First-principles data

The band of the O-H stretch of OH bonded to Hf and Ti (one mode per cell) at the reacting site after the step Hf-O-H* + TiCl4 → Hf-O-TiCl3* + HCl (earlier: HfCl4 binds at O-H and loses Cl as HCl, then H2O replaces the grafted group's Cl with OH, releasing HCl (three times)) on α-cristobalite SiO$_{2}$(101) surface with 4.9 single silanol groups per nm² (1.6 nm² cell) was studied in PBEsol (remark: not checked against measurements; the product may have lower forms; rough, from few k-points), where its infrared intensity (per cell, summed over both in-plane directions) equals 120 km/mol.